{"formula": "antifluorite Li2Te", "sg": "Fm-3m", "case": "at 2 GPa", "xc": "PW91", "electron effective mass m* [m0]": 0.35}
{"formula": "Y2C2N4O", "sg": "C2/c", "xc": "DFT-PBE", "remark": "doubtful", "electron effective mass m* [m0]": 1.77}
{"formula": "In4BP5", "sg": "Cm", "xc": "LAK", "electron effective mass m* [m0]": 0.35}
{"formula": "In2Ga3Al3N8", "sg": "Pm", "xc": "DFT (LDA)", "electron effective mass m* [m0]": 0.19}
{"formula": "Li2TaNbO6", "sg": "R3", "case": "biaxial ε_∥ = -2%, (0001) plane", "xc": "DFT-PBEsol", "remark": "doubtful", "electron effective mass m* [m0]": 1.25}
{"formula": "CuBiTeCl2", "sg": "Cmcm", "xc": "rev-vdW-DF2", "electron effective mass m* [m0]": 0.35}
{"formula": "HfZrGe2O8", "sg": "I-4", "xc": "DFT-PBEsol", "electron effective mass m* [m0]": 0.79}
{"formula": "ScAlSi2O7", "sg": "C2", "xc": "DFT-PBE", "electron effective mass m* [m0]": 1.76}
{"formula": "TiSiO4", "sg": "Cmmm", "xc": "rSCAN", "electron effective mass m* [m0]": 0.90}
{"formula": "SrPbTi2O6", "sg": "Pmm2", "case": "biaxial ε_∥ = -2.25%, (010) plane", "xc": "DFT-PBE", "remark": "doubtful", "electron effective mass m* [m0]": 0.64}
{"formula": "LaY3O6", "sg": "P3m1", "xc": "DFT-PBEsol", "electron effective mass m* [m0]": 0.98}
{"formula": "Cu2ScGaO4", "sg": "P-3m1", "xc": "DFT (LDA)", "electron effective mass m* [m0]": 0.47}
{"formula": "Mo3Se5Te", "case": "freestanding sheet", "xc": "DFT-PBEsol", "remark": "doubtful", "electron effective mass m* [m0]": 0.62}
{"formula": "Sc2Y3AlN6", "sg": "P2/m", "xc": "vdW-DF", "remark": "doubtful", "electron effective mass m* [m0]": 0.26}
{"formula": "SnGe3Se4", "sg": "Pm", "xc": "rev-vdW-DF2", "electron effective mass m* [m0]": 0.23}
{"formula": "HfZrO4", "sg": "P2_1", "case": "(010) plane strained biaxially by +3.6%, remaining dimensions unchanged", "xc": "DFT-PBEsol", "electron effective mass m* [m0]": 1.86}
{"formula": "TaNb2AsO10", "sg": "Pm", "xc": "DFT-r2SCAN", "electron effective mass m* [m0]": 0.75}
{"formula": "NaBa3BiO6", "sg": "R-3c", "case": "+2% uniaxial strain along [1-100]", "xc": "DFT (LDA)", "electron effective mass m* [m0]": 0.50}
{"formula": "B2NP", "sg": "P-6m2", "xc": "r2SCAN+D3(BJ)", "electron effective mass m* [m0]": 0.12}
{"formula": "MgSnN2", "sg": "R-3m", "xc": "DFT-PBEsol", "electron effective mass m* [m0]": 0.17}
{"formula": "As2O3", "sg": "Fdd2", "xc": "DFT-PBEsol", "electron effective mass m* [m0]": 1.16}
{"formula": "BaMnO3", "sg": "R3m", "case": "(0001) plane strained biaxially by +4.5%, remaining dimensions unchanged", "xc": "optB88-vdW", "remark": "doubtful", "electron effective mass m* [m0]": 4.09}
{"formula": "InGa2Al2P5", "sg": "Imm2", "case": "-3.6% biaxial strain in the (010) plane, other dimensions held", "xc": "vdW-DF-cx", "electron effective mass m* [m0]": 0.36}
{"formula": "In2Ga2AlN5", "sg": "R-3m", "xc": "DFT-PBEsol", "electron effective mass m* [m0]": 0.26}